DFT results

Pt3SeS5, Cu_Pt center (next to 6 S) in a sheet, 1 in 9
functional: vdW-DF2
net spin moment of the cell: 1 μB
largest spin moment on one atom: 0.223 μB

Sr2Zn4GeSi3 in P-4m2, #115
functional: r2SCAN
density of states within about 0.4 eV of the Fermi level: 0.201 states/eV per atom

sodium monophosphide in P2_12_12_1, #19, (001)-oriented surface, 10.0 Å film
functional: LDA
remark: doubtful: it includes the strain energy of another functional's geometry
surface energy: 0.4 J/m2

hcp gold in P6_3/mmc, #194, (11-20)-oriented surface, 7.1 Å film
functional: r2SCAN
surface energy: 1.0 J/m2
experimental value: Au (Fm-3m): mean surface energy = 1.41 J/m² (near melting point)